First-principles data

| Formula | Symmetry | System | Method | Remark | Result |
|---|---|---|---|---|---|
| interstitial H in non-crystalline In-Ti oxide of metal ratio In:Ti = 5:1 | - | S6 (155-atom structural model) | HISS | a learned potential made the glass; the activation energy is too high, to judge by measurements on In-Ga-Zn oxides | long-range migration barrier from the deepest site (charge +1) 1.49 eV |
| amorphous In-Ga-Zn oxide (In:Ga:Zn = 3:2:1) | - | O atom (neighbours Ga at 1.86 Å (which has 4 O), In at 2.14 Å (5 O), In at 2.17 Å (5 O); 2.06 Å from the defect) at an O vacancy (charge +2; the missing O was bonded to 3 In; nearest metals In at 2.0 Å, In at 2.3 Å, In at 2.4 Å, Ga at 3.1 Å and Ga at 3.4 Å), 1 eV broadening, energy scale calibrated to ZnO's measured peak | r2SCAN with half a core hole | such values missed their lab check; a learned potential made the glass | onset of the O K-edge absorption (where the cross-section reaches 0.25 Mb) 531.46 eV; centroid of the O K-edge absorption (over 528 to 548 eV) 538.53 eV; peak energy of the O K-edge absorption (1st of 4 peaks) 533.6 eV; peak energy of the O K-edge absorption (2nd of 4 peaks) 535.8 eV; peak energy of the O K-edge absorption (3rd of 4 peaks) 539.5 eV; peak energy of the O K-edge absorption (4th of 4 peaks) 542.1 eV |
| the reaction Al(CH3)2Cl* + CuI* → Al(CH3)2ClI* + Cu* on Al/Cu-terminated η2-CuAl(001) (axes b < c < a) | - | - | harmonic transition-state theory on r2SCAN+rVV10//rev-vdW-DF2 | the same calculation in rev-vdW-DF2 missed its lab check on barriers; no saddle was found on the path; further bonds break past the saddle | log10 of the forward rate constant in s⁻¹ (200 °C, per site at unit coverages) 0.5; log10 of the forward rate constant in s⁻¹ (300 °C, per site at unit coverages) 3.0; log10 of the forward rate constant in s⁻¹ (400 °C, per site at unit coverages) 4.7; log10 of the backward rate constant in s⁻¹ (300 °C, per site at unit coverages) 10.9 |
| a-In-Zn-O (cation ratio In:Zn = 1:2) | - | In atom (bonded to 5 O at 2.04 to 2.28 Å), defect-free, melt-quenched sample 5 | DFT (r2SCAN) | such values missed their lab check, which had only other elements; a learned potential made the glass; the sign means little, as η is near 1 | quadrupole coupling C_Q of ¹¹⁵In -284 MHz; field-gradient asymmetry η 0.91 |
| gaseous AlC6H20PSi2 in the saturated vapor over solid Al3(C6H18PSi2)3H6 (C6H18PSi2 has SMILES C[Si](C)(C)[P-][Si](C)(C)C) | - | molecular crystal, space group P63 | rev-vdW-DF2 | this method missed its lab check on differences between like compounds; melting and decomposition are ignored; this method overstates metal-organics' vapor pressures, on average over tenfold; this functional's sublimation energies depend on the pseudopotentials | mole fraction (at the temperature where the vapor pressure is 1 Torr) 0.0017 |
| amorphous In-Ga-Zn-O (In:Ga:Zn = 1:3:2) | - | O atom (bonded to 1 In and 2 Ga; 2.98 Å from the defect) at an O vacancy with one H 3.9 Å away (charge -1; as H on metal; the missing O was bonded to 1 Ga and 3 Zn; the metals nearest to the vacant site are Ga at 1.6 Å, Zn at 1.6 Å, Ga at 2.0 Å, Ga at 3.2 Å and Ga at 3.3 Å) | DFT (r2SCAN) | such values missed their lab check; a learned potential made the glass; it may ionize in a larger cell; metals trap two of the electrons, and in HSE06 such forms are almost never as stable as charge +1 | quadrupole coupling C_Q of ¹⁷O 5.04 MHz; field-gradient asymmetry η 0.73 |
| adsorbed cobalt cluster of 6 atoms on single-layer MoTe2 | - | most stable configuration found, no reaction with the surface | r2SCAN+rVV10 | this method missed its lab check; an atom lies within the surface; includes the cost of raising sunken adatoms to the surface; a larger cell may hold a lower, longer shape; rests on an intact structure that is metastable against reacting with the surface | binding energy per atom against isolated adatoms (positive if bound) -0.50 eV; energy to detach one atom as an isolated adatom -0.31 eV |
| monoclinic HfO2 | P21/c | Nb on Hf's site next to Si on Hf's site, net spin 0 μB at charge +1 and 1 μB at charge 0 | DD-r2SCAN | the host also self-traps holes; such values missed their lab check | vertical emission energy if radiative (hole capture at charge 0) 3.47 eV; vertical photoionization energy (hole release from charge +1) 5.39 eV |
| wurtzite AlN | - | Hf–Zr complex (HfAl–ZrAl), charge 0, spin 1, about Cs symmetry, nucleus: Zr with 5 N at 2.09 to 2.79 Å, part of the defect and with the most spin | r2SCAN on HSE06 geometries | hardly checked against measurements for such a metal; the ground state is unsure; much of the isotropic part may be the PAW potential's error; the isotropic part is numerically unsure by about 3 MHz; the orbital term is left out, and may be large; the isotropic part lacks core polarization; in a test radical the isotropic part was over 25% off the all-electron value | isotropic ⁹¹Zr hyperfine coupling a -3.88 MHz |
| amorphous Si2N2O with 1.7 NH2, 3.4 OH and 3.4 NH per nm² | - | etch step (*N)(*O)2SiF + HF(g) + HF(g) → (*N)(*O)SiF2 + *OH + HF(g) (HF breaking the Si-O back bond, with a second HF as the proton's relay), at the Si that starts bonded to F at 1.59, O at 1.62, O at 1.62 and N at 1.70 Å, whose 1.62 Å bond breaks, 1.18 nm² cell | RPBE//r2SCAN+rVV10 | not checked against measurements; its edge-sharing tetrahedra may be unusually reactive; one patch of a glass that a learned potential made; one site of one small amorphous model; the surface is metastable, as it has a lower form | reaction energy (from the separated reactants to the separated products) -0.02 eV; reaction energy (from the separated reactants to the adsorbed products, before desorption) -0.29 eV; desorption energy of the gaseous product 0.27 eV |
| single Ti adatom on the Ag(100) surface | - | - | r2SCAN+rVV10 | this method missed its lab check on metal adatoms | adsorption energy from the free atom (negative if bound) -2.795 eV |
| bare Ru(0001) surface | - | band of the C-H stretch of CH bonded to two C and Ru (the higher in wavenumber of 2 such; 5 modes per cell) at the reacting site after the step RuCp2 → Ru(C5H5)* + C5H5*, computational cell 1.0 nm² in area | r2SCAN+rVV10 | such values missed their lab check in r2SCAN+rVV10; the product may have lower forms | harmonic wavenumber (intensity-weighted mean) 3237 cm-1; anharmonic wavenumber (Morse estimate) 3112 cm-1; harmonic wavenumber with D in place of H 2409 cm-1 |
| anatase TiO2 | I41/amd | vanadium (V, which isn't a vacancy) on Ti's site, charge -1, spin 1, about C2v symmetry, nucleus: O with 2 Ti at 1.85 to 1.93 Å and 1 V at 2.01 Å, 2.01 Å from the atom with the most spin, mean of 2 alike | DD-PBE0 on HSE06 geometries | - | isotropic ¹⁷O hyperfine coupling a 1.54 MHz; axial ¹⁷O hyperfine coupling b (A∥ = a + 2b) -1.05 MHz; quadrupole coupling eQVzz/h of ¹⁷O -1.02 MHz; net spin on the atom (in its Voronoi cell) 0.027 electrons |
| Ta((CH3)3CN)(N(CH3)2) adsorbed on Al-terminated Al3Ta(110) precovered with 17.2 Al per nm² | - | slab area 1.4 × 10⁻¹⁴ cm² per cell | RPBE//rev-vdW-DF2 | the same calculation in rev-vdW-DF2 missed its lab check on clean surfaces; the surface itself rearranges | formation energy (against Ta(s), CH4(g), NH3(g) and H2(g)) 6.17 eV; change in adsorption energy from the clean surface (positive if weaker) 0.78 eV |
| AlAs | F-43m | (111)[11-2] shear with a fixed superimposed hydrostatic pressure of 4 GPa, other stresses relaxed to their hydrostatic values, stress and strain in excess of the hydrostatic preload | HSE06 on r2SCAN geometries | on a coarse k-mesh that may miss the band edges | band gap (at r2SCAN's highest stress) 0.00 eV |
| non-crystalline Ga2O3 | - | O atom (bonded to 3 Ga; 1.85 Å from the defect) at an O vacancy (charge +2; the missing O was bonded to 3 Ga; nearest metals Ga at 1.6 Å, Ga at 2.5 Å, Ga at 2.7 Å, Ga at 3.2 Å and Ga at 3.3 Å) | LAK on r2SCAN geometries | such values missed their lab check; a learned potential made the glass | quadrupole coupling C_Q of ¹⁷O 7.42 MHz |
| BN | F-43m | vacancy of B, net spin 3 μB at charge 0 and 2 μB at charge -1 | DD-r2SCAN | such values missed their lab check | relaxation energy (charge 0, from the geometry of charge -1) 0.54 eV; Huang Rhys factor (charge 0, from the geometry of charge -1) 4.8; effective phonon energy (charge 0, along the 0/-1 configuration coordinate) 100 meV; relaxation energy (charge -1, from the geometry of charge 0) 0.58 eV; Huang Rhys factor (charge -1, from the geometry of charge 0) 4.9; effective phonon energy (charge -1, along the 0/-1 configuration coordinate) 109 meV |
| TiAl3 | I4/mmm | Y migration by the vacancy mechanism, on Al's site, paired with a vacancy of Al | RPBE on r2SCAN geometries | not checked against measurements | solute-vacancy binding energy (positive if they attract) 0.48 eV |
| Ge-doped AlSb (F-43m, 5.4×10²⁰ cm⁻³, 3.12% of Sb sites substituted) | - | neutral dopants in a periodic supercell, lattice constants fixed at the undoped r2SCAN+rVV10 values, without SOC | DFT (r2SCAN) | not checked against measurements | theoretical band gap of the undoped host 1.469 eV |
| [Ge(C6H4O2)2(OH)2]²⁻(aq) | - | octahedral, singlet, ligand bound by 4 phenolic O; ligand, in any protonation state: catecholate | B3LYP-D4/C-PCM with no outer waters | - | O-H bond length of the most positive H 0.967 Å; zero-point energy 528.5 kJ/mol; coordination number of Ge 6 |
| the reaction RhCl(PF3)2* → Rh(PF3)2* + Cl* on Rh(211) precovered with 7.9 CH3 per nm² | - | 1.78 nm² cell | harmonic transition-state theory on rev-vdW-DF2 | this method missed its lab check on clean surfaces' barriers; the layer rearranges into a higher form than its reference, and a lower one may exist; a pose with a barely broken bond is lower; an adsorbed state may be short-lived; the barrier may be too high, as the path starts above the reactants' lowest state; the saddle has no imaginary mode on a rigid slab; the search may have missed a lower arrangement of the layer; may be too fast, as any rise to the separated fragments isn't counted | log10 of the forward rate constant in s⁻¹ (200 °C) 6.1; log10 of the forward rate constant in s⁻¹ (300 °C) 7.2; log10 of the forward rate constant in s⁻¹ (400 °C) 8.0 |
| the aqueous cleavage of the Si-H bond of SiH(SiH3)F-H (a cluster model of silicon) by water | - | 3 further explicit waters, in pure water, associative path | ωB97M-V/SMD//B3LYP-D4 | this method missed its lab check | Gibbs energy of the reactant complex relative to the separated reactants (25 °C) 17.0 kJ/mol; Gibbs energy of the intermediate relative to the separated reactants (adduct, 25 °C) 66.2 kJ/mol; Gibbs energy of the second transition state relative to the separated reactants (Si-H breaks and H transfer, 25 °C) 72.9 kJ/mol; Gibbs energy of the product complex relative to the separated reactants (25 °C) -67.7 kJ/mol |
| rutile GeO2 | P42/mnm | Ta migration by the interstitial mechanism, path: the lowest for long-range travel along one line, charge +3 | DD-r2SCAN | not checked against measurements | migration barrier 3.09 eV |
| GaN(0001) with a mixed termination of 75% Ga–OH and 25% Ga–H2O | - | etch step *Ga + *OH + HF(g) + HF(g) → *Ga-F + HF(g) + H2O(g) (HF turning OH into H2O, with a second HF as the proton's relay), periodic surface cell, 1.05 nm² in area | rev-vdW-DF2//r2SCAN+rVV10 | not checked against measurements; other bonds change too; the polar slab has an unscreened field; the surface is metastable, as it has a lower form | co-adsorption energy of both molecules before reaction (negative if bound) -1.20 eV |